{"formula": "polar orthorhombic (Pca21) Hf0.5Zr0.5O2 with Y on 12.5% of the cation sites and W on 6.25% of the cation sites", "case": "stress-free, one quasi-random Hf13Zr13Y4W2O64 cell, uniform polarization reversal through the tetragonal structure", "xc": "HSE06 on r2SCAN+rVV10 geometries", "calculated band-gap energy (at the transition state) [eV]": 3.96}
{"formula": "a-InGaZnO4", "case": "O atom (bonded to 3 In, 1 Ga and 1 Zn; 2.48 Å from the defect) at an O vacancy with one H 2.3 Å away (charge +1; as H on metal; the missing O was bonded to 1 In, 1 Ga and 2 Zn; the metals nearest to the vacant site are Ga at 2.0 Å, Zn at 2.2 Å, Zn at 2.4 Å, In at 3.0 Å and Ga at 3.1 Å)", "xc": "HSE06 on r2SCAN geometries", "remark": "such values missed their lab check; a learned potential made the glass", "¹⁷O QCC (C_Q) [MHz]": 2.36}
{"formula": "wurtzite gallium(III) nitride", "case": "complex of a Ca dopant on a Ga site and a Cd dopant on a Ga site, net spin 1 μB at charge +1 and 0 μB at charge 0", "xc": "r2SCAN", "remark": "the spin is unsure; may be a broken-symmetry spin state; one charge would lose its carrier to a band; depends on the cell's size; this method missed its lab check", "ε(0/1+) − Ev [eV]": -0.15, "Ec − ε(0/1+) [eV]": 2.52}
{"formula": "reaction Sc(Me-amd)Cp2(g) + SiH3Cl(g) → ScSi(s) + 5/2 CpH(g) + 3/2 HCN(g) + 9/4 H2(g) + 1/4 N2(g) + HCl(g)", "case": "Me-amd: N,N'-dimethylacetamidinate", "xc": "rev-vdW-DF2", "remark": "this method missed its lab check, putting depositions too far uphill", "reaction energy (electronic) [eV]": 6.61, "reaction free energy ΔG(T = 200 °C, pi = 1 bar for each gas) [eV]": 2.44, "reaction free energy ΔG(T = 300 °C, pi = 1 bar for each gas) [eV]": 1.69, "reaction free energy ΔG(T = 400 °C, pi = 1 bar for each gas) [eV]": 0.95}